Computed values

[scalar-relativistic r2SCAN] single gas-phase pair of neutral Cl and Re atoms, lowest electronic state found, classical scattering by the repulsive part of the potential, Re striking Cl at rest, by laboratory energy (remark: not checked against measurements): nuclear stopping cross-section ε_n at an incident energy of 625 eV = 687 eV Å², nuclear stopping cross-section ε_n at an incident energy of 1876 eV = 1290 eV Å², nuclear stopping cross-section ε_n at an incident energy of 6253 eV = 2320 eV Å², nuclear stopping cross-section ε_n at an incident energy of 18758 eV = 3590 eV Å²
[scalar-relativistic r2SCAN] single gas-phase pair of neutral Cr and Pt atoms, lowest electronic state found, classical scattering by the repulsive part of the potential, Cr striking Pt at rest, by laboratory energy (remark: not checked against measurements): nuclear stopping cross-section ε_n at an incident energy of 127 eV = 174 eV Å², nuclear stopping cross-section ε_n at an incident energy of 380 eV = 341 eV Å², nuclear stopping cross-section ε_n at an incident energy of 1267 eV = 659 eV Å², nuclear stopping cross-section ε_n at an incident energy of 3800 eV = 1090 eV Å²
[scalar-relativistic r2SCAN] an isolated pair of neutral I and Lu atoms, lowest electronic state found, classical scattering by the repulsive part of the potential, I striking Lu at rest, by laboratory energy (remark: not checked against measurements): nuclear stopping cross-section ε_n at an incident energy of 173 eV = 489 eV Å², nuclear stopping cross-section ε_n at an incident energy of 518 eV = 926 eV Å², nuclear stopping cross-section ε_n at an incident energy of 1725 eV = 1740 eV Å², nuclear stopping cross-section ε_n at an incident energy of 5176 eV = 2930 eV Å²
[scalar-relativistic r2SCAN] single gas-phase pair of neutral Ag and Cs atoms, lowest electronic state found, classical scattering by the repulsive part of the potential, Ag striking Cs at rest, by laboratory energy (remark: not checked against measurements): nuclear stopping cross-section ε_n at an incident energy of 181 eV = 490 eV Å², nuclear stopping cross-section ε_n at an incident energy of 543 eV = 963 eV Å², nuclear stopping cross-section ε_n at an incident energy of 1812 eV = 1840 eV Å², nuclear stopping cross-section ε_n at an incident energy of 5435 eV = 2980 eV Å²
[scalar-relativistic r2SCAN] an isolated pair of neutral Sc and Lu atoms, lowest electronic state found, classical scattering by the repulsive part of the potential, Sc striking Lu at rest, by laboratory energy (remark: not checked against measurements): nuclear stopping cross-section ε_n at an incident energy of 126 eV = 167 eV Å², nuclear stopping cross-section ε_n at an incident energy of 377 eV = 315 eV Å², nuclear stopping cross-section ε_n at an incident energy of 1257 eV = 583 eV Å², nuclear stopping cross-section ε_n at an incident energy of 3771 eV = 925 eV Å²
[scalar-relativistic r2SCAN] single gas-phase pair of neutral Si and Re atoms, lowest electronic state found, classical scattering by the repulsive part of the potential, Re striking Si at rest, by laboratory energy (remark: not checked against measurements): nuclear stopping cross-section ε_n at an incident energy of 763 eV = 681 eV Å², nuclear stopping cross-section ε_n at an incident energy of 2289 eV = 1260 eV Å², nuclear stopping cross-section ε_n at an incident energy of 7630 eV = 2190 eV Å², nuclear stopping cross-section ε_n at an incident energy of 22890 eV = 3350 eV Å²
[scalar-relativistic r2SCAN] single gas-phase pair of neutral Mn and As atoms, lowest electronic state found, classical scattering by the repulsive part of the potential, As striking Mn at rest, by laboratory energy (remark: not checked against measurements): nuclear stopping cross-section ε_n at an incident energy of 236 eV = 428 eV Å², nuclear stopping cross-section ε_n at an incident energy of 709 eV = 795 eV Å², nuclear stopping cross-section ε_n at an incident energy of 2364 eV = 1370 eV Å², nuclear stopping cross-section ε_n at an incident energy of 7091 eV = 2070 eV Å²
[scalar-relativistic r2SCAN] single gas-phase pair of neutral He and Ar atoms, lowest electronic state found, classical scattering by the repulsive part of the potential, He striking Ar at rest, by laboratory energy (remark: this method missed its lab check on noble gases' repulsion below 80 eV): nuclear stopping cross-section ε_n at an incident energy of 110 eV = 23.3 eV Å², nuclear stopping cross-section ε_n at an incident energy of 330 eV = 30.9 eV Å², nuclear stopping cross-section ε_n at an incident energy of 1100 eV = 34.7 eV Å², nuclear stopping cross-section ε_n at an incident energy of 3301 eV = 30.2 eV Å²
[scalar-relativistic r2SCAN] single gas-phase pair of neutral B and Co atoms, lowest electronic state found, classical scattering by the repulsive part of the potential, B striking Co at rest, by laboratory energy (remark: not checked against measurements): nuclear stopping cross-section ε_n at an incident energy of 118 eV = 52.7 eV Å², nuclear stopping cross-section ε_n at an incident energy of 355 eV = 91.3 eV Å², nuclear stopping cross-section ε_n at an incident energy of 1183 eV = 135 eV Å², nuclear stopping cross-section ε_n at an incident energy of 3550 eV = 164 eV Å²
[scalar-relativistic r2SCAN] single gas-phase pair of neutral Mo and Re atoms, lowest electronic state found, classical scattering by the repulsive part of the potential, Re striking Mo at rest, by laboratory energy (remark: not checked against measurements): nuclear stopping cross-section ε_n at an incident energy of 294 eV = 617 eV Å², nuclear stopping cross-section ε_n at an incident energy of 882 eV = 1270 eV Å², nuclear stopping cross-section ε_n at an incident energy of 2941 eV = 2540 eV Å², nuclear stopping cross-section ε_n at an incident energy of 8822 eV = 4280 eV Å²
[scalar-relativistic r2SCAN] an isolated pair of neutral Ti and Fe atoms, lowest electronic state found, classical scattering by the repulsive part of the potential, Fe striking Ti at rest, by laboratory energy (remark: not checked against measurements): nuclear stopping cross-section ε_n at an incident energy of 217 eV = 298 eV Å², nuclear stopping cross-section ε_n at an incident energy of 650 eV = 569 eV Å², nuclear stopping cross-section ε_n at an incident energy of 2167 eV = 1060 eV Å², nuclear stopping cross-section ε_n at an incident energy of 6500 eV = 1610 eV Å²
[scalar-relativistic r2SCAN] an isolated pair of neutral Mg and Xe atoms, lowest electronic state found, classical scattering by the repulsive part of the potential, Mg striking Xe at rest, by laboratory energy (remark: not checked against measurements): nuclear stopping cross-section ε_n at an incident energy of 119 eV = 132 eV Å², nuclear stopping cross-section ε_n at an incident energy of 356 eV = 223 eV Å², nuclear stopping cross-section ε_n at an incident energy of 1185 eV = 372 eV Å², nuclear stopping cross-section ε_n at an incident energy of 3555 eV = 520 eV Å²
[scalar-relativistic r2SCAN] single gas-phase pair of neutral Ru and Re atoms, lowest electronic state found, classical scattering by the repulsive part of the potential, Re striking Ru at rest, by laboratory energy (remark: not checked against measurements): nuclear stopping cross-section ε_n at an incident energy of 284 eV = 612 eV Å², nuclear stopping cross-section ε_n at an incident energy of 853 eV = 1260 eV Å², nuclear stopping cross-section ε_n at an incident energy of 2842 eV = 2530 eV Å², nuclear stopping cross-section ε_n at an incident energy of 8527 eV = 4300 eV Å²
[scalar-relativistic r2SCAN] single gas-phase pair of neutral Li and Si atoms, lowest electronic state found, classical scattering by the repulsive part of the potential, Si striking Li at rest, by laboratory energy (remark: not checked against measurements): nuclear stopping cross-section ε_n at an incident energy of 505 eV = 218 eV Å², nuclear stopping cross-section ε_n at an incident energy of 1514 eV = 312 eV Å², nuclear stopping cross-section ε_n at an incident energy of 5047 eV = 351 eV Å², nuclear stopping cross-section ε_n at an incident energy of 15140 eV = 317 eV Å²
[scalar-relativistic r2SCAN] single gas-phase pair of neutral Te and Tl atoms, lowest electronic state found, classical scattering by the repulsive part of the potential, Tl striking Te at rest, by laboratory energy (remark: not checked against measurements): nuclear stopping cross-section ε_n at an incident energy of 260 eV = 734 eV Å², nuclear stopping cross-section ε_n at an incident energy of 781 eV = 1460 eV Å², nuclear stopping cross-section ε_n at an incident energy of 2602 eV = 2860 eV Å², nuclear stopping cross-section ε_n at an incident energy of 7805 eV = 4780 eV Å²
[scalar-relativistic r2SCAN] single gas-phase pair of neutral Ar and Y atoms, lowest electronic state found, classical scattering by the repulsive part of the potential, Y striking Ar at rest, by laboratory energy (remark: not checked against measurements): nuclear stopping cross-section ε_n at an incident energy of 323 eV = 605 eV Å², nuclear stopping cross-section ε_n at an incident energy of 968 eV = 1050 eV Å², nuclear stopping cross-section ε_n at an incident energy of 3226 eV = 1690 eV Å², nuclear stopping cross-section ε_n at an incident energy of 9677 eV = 2420 eV Å²